pyridine adsorbed on bare β-Mo2N(001), molecular adsorption, coverage 0.69 nm⁻² | rev-vdW-DF2 (remark: the surface is metastable, as it has a lower form) | shortest bond from adsorbate N to surface Mo 2.11 Å
NH$_3$ on the 0.5 ML threefold-O (2×1) precovered Mo(110) surface, molecular adsorption, coverage 0.89 nm⁻² | vdW-DF2 | shortest bond from adsorbate N to surface Mo 2.40 Å